vertically stacked bilayer of SnSSe over ZrS₂ (SnSSe ordered Se-Sn-S from below) in AbC BcA stacking, sites lettered from the bottom, anions in capitals, strained to a common lattice by rev-vdW-DF2 (remark: not checked against measurements) => electrostatic potential step (vacuum above minus below) -368.0 mV, interlayer shear mode of rigid layers 12.6 cm-1, interlayer breathing mode of rigid layers 33.7 cm-1
bilayer of GaSe-type GaInSe2 (Se-In-Ga-Se from the bottom) on ZrSe2 in AbC CbbC stacking, sites lettered from the bottom, anions in capitals, strained to a common lattice by optB86b-vdW (remark: not checked against measurements) => electrostatic potential step (vacuum above minus below) 367.1 mV
parallel bilayer of H-WTe2 on GaS in AbbA BcB stacking, sites lettered from the bottom, anions in capitals, strained to a common lattice by rev-vdW-DF2 (remark: not checked against measurements) => electrostatic potential step (vacuum above minus below) -17.4 mV, interlayer shear mode of rigid layers 12.9 cm-1, interlayer breathing mode of rigid layers 25.8 cm-1
a bilayer of GaSe-type GaInTe2 (Te-Ga-In-Te from the bottom) midway between AbbA BccB and AbbA CaaC stacking, sites lettered from the bottom, anions in capitals by HSE06-D3(BJ) on r2SCAN+rVV10 geometries (remark: not checked against measurements) => electrostatic potential step (vacuum above minus below) -222.9 mV
bilayer of GaSe-type GaInS2 (S-Ga-In-S from the bottom) on HfSe2 in AbC CbbC stacking, sites lettered from the bottom, anions in capitals, strained to a common lattice by rev-vdW-DF2 (remark: not checked against measurements) => electrostatic potential step (vacuum above minus below) -211.8 mV
4-layer GaS with AbbA BccB CaaC BccB stacking, sites lettered from the bottom, anions in capitals by HSE06-D3(BJ) on r2SCAN+rVV10 geometries (remark: not checked against measurements) => electrostatic potential step (vacuum above minus below) -7.0 mV, out-of-plane 2D polarization (positive upward) -0.062 pC/m
bilayer of GaSe-type GaInS2 (S-Ga-In-S from the bottom) on SnSe2 midway between AbC AbbA and AbC BccB stacking, sites lettered from the bottom, anions in capitals, strained to a common lattice by HSE06-D3(BJ) on r2SCAN+rVV10 geometries (remark: not checked against measurements) => electrostatic potential step (vacuum above minus below) -341.9 mV
parallel-stacked CdI₂-type ZnBr₂-on-ZrSe₂ bilayer, AbC BcA, sites lettered from the bottom, anions in capitals, strained to a common lattice by HSE06-D3(BJ) on r2SCAN+rVV10 geometries (remark: not checked against measurements) => electrostatic potential step (vacuum above minus below) 40.9 mV